{"formula": "Sr2AgInAsPH2", "sg": "Pmna", "case": "ion: H, by: vacancy, directions: 1", "xc": "a learned potential (on structures that it relaxed and DFT didn't)", "MLIP migration energy for vacancy-mediated H diffusion along the most favorable pathway [eV]": 0.69}